{"compound": "Fe3O4", "space_group": "Imma", "method": "r2SCANh", "computed E_gap [eV]": 0.00}
{"compound": "RbCuC2", "space_group": "P4/mmm", "system": "start: r²SCAN", "method": "GW (G0W0 from r2SCAN)", "computed E_gap [eV]": 3.27}